We ran PBEsol on PbSnSSe in R-3m ((0001) biaxial strain, ε = -1%) and found that its lowest zone-centre optic mode frequency (negative when imaginary) is 40.82 cm-1.
When CaZnO<sub>2</sub> in Pnma is calculated with PET-OMAD-S (machine-learned potential), the Debye temperature (elastic) is 511.6 K.
When Zr<sub>3</sub>SSe<sub>5</sub> in P3m1 ((0001) biaxial strain, ε = +1%) is calculated with mTASK, the calculated energy gap is 1.3 eV.
When r-boron monosulfide in R-3m is calculated with HSE06, the calculated E<sub>g</sub> (direct) is 4.290 eV.